{"formula": "KAgSe", "sg": "P4/nmm", "xc": "SG4", "calculated band gap [eV]": 0.41}
{"formula": "YPd2Al", "sg": "P63/mmc", "case": "at 6 GPa", "xc": "GGA-PBEsol", "remark": "without LO-TO splitting", "highest zone-center phonon [cm-1]": 316}
{"formula": "MgZr2Ga", "sg": "P4/mmm", "xc": "GGA-PBEsol", "elastic constant C33 [GPa]": 125.8, "elastic constant C44 [GPa]": 83.19, "Drude plasma energy (mean over directions) [eV]": 4.431, "Drude plasma energy (in the basal plane) [eV]": 4.954, "resistivity times mean free path, ρλ (mean over directions) [10⁻¹⁶ Ω m²]": 11.18, "resistivity times mean free path, ρλ (in the basal plane) [10⁻¹⁶ Ω m²]": 9.044}
{"formula": "CsRbIn2I6", "sg": "Cm", "xc": "PET-OMAD-S+D3(BJ) (machine-learned potential)", "remark": "without LO-TO splitting", "highest zone-center phonon [cm-1]": 199}
{"formula": "Zn2Cu", "sg": "P4/nmm", "case": "-2.4% biaxial strain in the (001) plane", "xc": "HISS", "calculated band gap [eV]": 0.00}
{"formula": "SrCaZn4Bi4", "sg": "C2/m", "xc": "HSE", "formation energy [eV/atom]": -0.40}
{"formula": "SrCaZnAs2", "sg": "Cmc21", "case": "+1.6% biaxial strain in the (100) plane", "xc": "GGA-PBEsol", "lowest optical phonon at the zone centre (negative if imaginary) [cm⁻¹]": 76.40}
{"formula": "NbRhAg2", "sg": "P4/mmm", "case": "on the lattice of NbRhCo2", "xc": "PET-OMAD-S (machine-learned potential)", "shear modulus (Hill average) [GPa]": 114.4, "Young's modulus (Hill average) [GPa]": 319.9, "elastic constant C11 [GPa]": 626.5, "elastic constant C12 [GPa]": 413.4, "elastic constant C13 [GPa]": 509.0, "elastic constant C33 [GPa]": 611.0}